DFT results

monoclinic HfMoSn2Se8 (C2/m), 2D slab, 2-layer; rVV10 (remark: not the ground state; doubtful: the cells may differ in a second way, such as a distortion that only some of them made, so their differences needn't come from the stated change); cleavage energy 0.37 J/m²
triclinic InSe3 (P1), 2D slab, 2-layer; HSE06+D3; cleavage energy 0.22 J/m²
monoclinic ZrSn3Se8 (P2/m), 2D slab, 2-layer; r2SCAN+D3(BJ); cleavage energy 0.31 J/m²
rhombohedral VSe2 (R3m), 2D slab, 3-layer; r2SCAN+D3(BJ); cleavage energy 0.46 J/m²